- MgPd2As (Pnma): PET-MAD-S 1.6 (machine-learned potential) (remark: without LO-TO splitting) highest Γ-point phonon frequency 255 cm⁻¹
- Al₂Zn₄Sc₃ (C2/m), (001)-oriented surface, 7.3 Å thin film: HSE calculated energy band gap 0.00 eV
- Mg₃Ba₂Si₄ (P1̄), Al substituting for Si (Al_Si) (site 2 of 4), 1 in every 16 substituted: r²SCAN a 4.628 Å, b lattice parameter 6.503 Å, lattice parameter c 15.75 Å, avg. dopant–NN distance (5 neighbors) 2.777 Å, relative change in volume per atom 1.054 %
- Y₃Ca (P6̄m2), (112̄0)-oriented surface, 3.6 Å thin film: r²SCAN (remark: doubtful: the cells may differ in a second way, such as a distortion that only some of them made, so their differences needn't come from the stated change) density of states N(E) averaged over approximately EF ± 0.2 eV 2.291 states/eV per atom
- Zr2NbPt9 (P4/mmm), neutral Nb-on-Pt antisite (site 2 of 4), 24-atom cell: r²SCAN density of states N(E) averaged over approximately EF ± 0.4 eV 0.532 states/eV per atom
- InPtTi (P6̄2m): r²SCAN elastic stiffness coefficient c13 114.0 GPa, elastic stiffness coefficient c33 166.4 GPa, elastic stiffness coefficient c44 68.76 GPa, largest local spin magnetic moment μ_spin 0.435 Bohr magnetons, Poisson's ratio from the Hill-averaged bulk and shear moduli 0.327, vL (polycrystal) 4.517 km s⁻¹
- FeMnMo₂V₄ (Pmm2): r2SCAN+rVV10 (remark: doubtful: the average over energy may be far from the value at the Fermi level itself, and can even change the other way) density of states N(E) averaged over approximately EF ± 0.4 eV 0.613 states/eV per atom
- WLa₂N₄ (Fddd), (001)-oriented surface, 9.8 Å thin film: r²SCAN surface energy γ 1.03 J m⁻²
- Cd₆MgSeTe₆ (R3m), neutral Cd monovacancy (V_Cd) (site 4 of 6), 42 atoms per supercell: r²SCAN calculated largest energy gap near the Fermi level 1.105 eV, calculated gap between the highest occupied and lowest unoccupied levels 0.000 eV
- Ba2Cu4Zn5 (C2/m): optPBE-vdW (remark: doubtful: it includes the strain energy of another functional's geometry) heat of formation -0.13 eV atom⁻¹
- A15 Mo3Pt (Pm-3n): HLE17 density of states N(E) averaged over approximately EF ± 0.4 eV 1.067 states/eV per atom
- Ni₃CoNb₂ (P6₃/mmc), (101̄0)-oriented surface, 12.3 Å thin film: HISS calculated energy band gap 0.00 eV
- Pt₅Co₄Fe (Pmmm): r²SCAN density of states N(E) averaged over approximately EF ± 0.4 eV 0.752 states/eV per atom, spin polarisation of the electronic states near the Fermi level -60.93 %, largest local spin magnetic moment μ_spin 3.342 Bohr magnetons
- PtCaSi (Pnma), (010)-oriented surface, 4.3 Å thin film: rev-vdW-DF2 density of states N(E) averaged over approximately EF ± 0.2 eV 0.632 states/eV per atom
- Au3Cu5Sn8 (P3m1), neutral Sn vacancy (site 6 of 8), 48-atom cell: r²SCAN average outward displacement of the defect's nearest neighbors -0.022 Å, maximum host-atom displacement 0.100 Å
- InCuSrS₃ (P2₁/m): r²SCAN a 8.118 Å, b lattice parameter 3.915 Å, lattice parameter c 8.476 Å, volumetric mass density 4.607 g/cc, mean nearest-neighbor separation 2.540 Å, angle β between the conventional lattice vectors a and c 104.3 °